Q: What does r2SCAN give for a Zn atom (bonded to 4 O; 3.65 Å from the defect) at an O vacancy (charge +2; the missing O was bonded to 1 In, 1 Ga and 1 Zn; nearest metals Zn at 2.3 Å, In at 2.6 Å, Ga at 2.7 Å, Zn at 3.2 Å and In at 3.4 Å) in amorphous InGaZnO4 (remark: not checked against measurements; a learned potential made the glass; without the cell's charged background, about 0.2 eV higher per unit of positive charge; with the core hole its sign may differ)?
A: The initial-state zinc 1s core-electron binding energy minus its mean value in the film without defects is 0.21 eV and the initial-state contribution to the Zn 1s binding energy shift, referenced to the same atom with no defect present is 0.14 eV.